r2SCAN+rVV10 run on TiO2 in the rutile structure with Bi on 2 of the Ti sites and 1 O site left vacant in 12 formula units, lowest arrangement found, stress-free, space group Pm (remark: not checked against measurements; the rutile cell is partly reconstructed; the rutile cell can't hold a distortion that may lower it; its symmetry isn't settled) finished: average length of the bonds to bismuth = 2.256 Å, minimum bond length around Bi = 2.177 Å, effective coordination number (ECN) of bismuth = 4.8, largest deviation of Bi from its ideal lattice site = 0.52 Å, average length of the bonds to titanium = 1.918 Å, minimum bond length around Ti = 1.727 Å
r2SCAN+rVV10 run on BiScO3 perovskite, stress-free, space group R3c (remark: not checked against measurements) finished: average length of the bonds to bismuth = 2.366 Å, minimum bond length around Bi = 2.287 Å, effective coordination number (ECN) of bismuth = 5.6, largest deviation of Bi from its ideal lattice site = 0.75 Å, average length of the bonds to scandium = 2.103 Å, minimum bond length around Sc = 2.051 Å